Simulation summary

- cubic MgZrF₆: RS-DDH+SOC theoretical band gap 12.58 eV